First-principles data

Crystal	Symmetry	System	Method	Remark	Result
initially bare wurtzite ZnO(10-10), after replacing 3.0 O per nm² by 2 Br each	-	1.34 nm² cell	r2SCAN+rVV10	a rebuilt layer, which a real surface needn't reach; from a provisional projection	arithmetic mean of the Br-Zn ICOHP over added Br atoms bonded to 2 Zn -1.68 eV; ⟨ICOBI⟩(Br–Zn), added Br, CN_Zn = 2 0.29
La2Rh7	R-3m	r2SCAN structure	HSE06 + Boltzmann transport with a constant mean free path	the same calculation in r2SCAN missed its lab check; so anisotropic that a polycrystal's value can lie far from the mean	effective carrier density derived from the magnitude of the averaged Hall coefficient at 295 K 5.28 ×10²² cm⁻³; Hall mobility per nm of mean free path at 295 K 0.909 cm² V⁻¹ s⁻¹
β-Ga2O3	C2/m	Al on Ga's site next to interstitial O, charge -1, spin 1/2, on the Ga site with 6 O at a mean 2.00 Å, about C1 symmetry, nucleus: Al with 6 O at 1.81 to 2.02 Å, part of the defect, 3.47 Å from the atom with the most spin	HSE	this charge is never the stable one; the isotropic part lacks core polarization	²⁷Al isotropic hyperfine coupling constant -2.68 MHz; ²⁷Al anisotropic hyperfine constant b (A∥ = a + 2b) 0.96 MHz
amorphous InGaZnO4 with 6.9 OH per nm²	-	surface Ga atom (bonded to 4 O, and to N of the adsorbate; 0.7 Å below the adsorbate-free surface's top heavy atom) beside reacted ZrCp(NMe2)3 (turned into C11H24N3Zr (with H from the slab, on Ga and O)), coverage 0.86 per nm²	r2SCAN on r2SCAN+rVV10 geometries	one small patch, and a learned potential made the glass; the surface is metastable, as it has a lower form; other products may be lower	net Bader charge of the gallium atom in the ground state 1.89 e; Q_Bader of Ga (final state, incl. core-hole charge) 2.26 e
the aqueous cleavage of the Si-Si bond of SiH(OSiH3)2-SiH3 (a cluster model of silicon's native oxide) by HF2⁻	-	3 further explicit waters, etchant at 1 mol/L, associative path	r2SCAN-D4/SMD//B3LYP-D4	this method missed its lab check; rough, as its top isn't a saddle	Gibbs free energy of activation ΔG‡ at 25 °C for the greatest climb from the reactants or any previously reached minimum 59.5 kJ mol⁻¹; base-10 logarithm of the per-bond Eyring rate in s⁻¹ at 25 °C and an etchant concentration of 1 mol L⁻¹ 2.4
amorphous In-Zn oxide (In:Zn = 1:5)	-	Zn atom (bonded to 3 O; to 4 O without the defect; 3.21 Å from the defect) at interstitial H (charge -1; as a hydroxyl; nearest metals Zn at 2.4 Å, Zn at 2.5 Å, Zn at 2.5 Å, Zn at 2.6 Å and Zn at 2.7 Å)	r²SCAN	not checked against measurements; a learned potential made the glass; metals trap two of the electrons, and in HSE06 such forms are almost never as stable as charge +1; includes a lasting rearrangement of the glass; without the cell's charged background, about 0.2 eV higher per unit of positive charge; with the core hole its sign may differ	initial-state ΔBE(Zn 1s) vs. the Zn mean in the defect-free film 1.21 eV; Zn 1s binding energy shift in the initial-state approximation, relative to the same atom without the defect 1.03 eV
wurtzite GaN	P63mc	Na on Ga's site, in its lowest form at each charge	r²SCAN	not checked against measurements	algebraically smallest eigenvalue of P_ij, the elastic dipole tensor, in the 0 charge state (positive if the crystal expands) 9.0 eV; intermediate principal elastic dipole component, charge 0 (sign convention: positive = expansive) 9.0 eV; elastic dipole tensor, max. principal value (q = 0, > 0 for expansion) 11.0 eV
(2×1) Si(100) with one hydrogen atom chemisorbed on each atom of the surface dimers	-	etch step (*Si)SiBr3 + HBr(g) → *SiH + SiBr4(g) (HBr breaking the last Si-Si back bond; once the site has reacted with 2 HBr), computational cell spanning 1.18 nm² in the surface plane	transition-state theory on HSE06-D3(BJ)//r2SCAN+rVV10 with a ωB97M-V cluster correction	r2SCAN+rVV10 missed its lab check on barriers; a lower path may exist	log₁₀ of the barrier-crossing rate (s⁻¹ per free site) from the gas phase at 25 °C and 1 Torr -29.3; log₁₀ of the barrier-crossing rate (s⁻¹ per free site) from the gas phase at 250 °C and 1 Torr -15.5; log₁₀ of the barrier-crossing rate (s⁻¹ per free site) from the gas phase at 600 °C and 1 Torr -8.0; log10 of the forward rate constant (s⁻¹) at 25 °C, starting from the adsorbed reactant -23.6; log10 of the forward rate constant (s⁻¹) at 250 °C, starting from the adsorbed reactant -8.5